CdNa3OF3 (space group P4/mmm) by r2SCAN+rVV10 → magnetic moment per atom 0.00 Bohr magnetons per atom
ZnIn2SnN4 (space group I-4) by r2SCAN+rVV10 → magnetic moment per atom 0.00 Bohr magnetons per atom